Calculated properties

## Pd2Pb [P6_3/mmc]
PET-MAD-S 1.6 (machine-learned potential) results
mean atomic volume: 18 Å^3/atom

## In3Cu2Co2Sb3 [P3m1]
HSE06 hybrid DFT results
mean atomic volume: 19 Å^3/atom